Computed values

compound & system & theory & remark & result \\
\hline
indium arsenide & H substitutional on As, relaxed off-site H, interstitial–vacancy-like configuration, defect charge +2, excluding scattering by free electrons and holes & HSE06 (partly with r2SCAN force constants) + T-matrix and Boltzmann transport & the same calculation in r2SCAN missed its lab check on dopants that give free carriers; the defect's scattering is probably a little low & defect concentration nd that lowers κL by 10% at 300 K 1.9e+18 per cm³; defect concentration nd that lowers κL by 50% at 300 K 3.4e+19 per cm³ \\
amorphous In-Zn mixed oxide with a molar In-to-Zn ratio of 5:1 & In atom (neighbours O at 2.12, 2.16, 2.18, 2.19, 2.22 and 2.26 Å; nearest metal In at 2.98 Å), no defects, quench #1 & r2SCAN ΔSCF & not checked against measurements; a learned potential made the glass & XPS chemical shift ΔEb of the In 3d level relative to its mean in the defect-free film 0.03 eV \\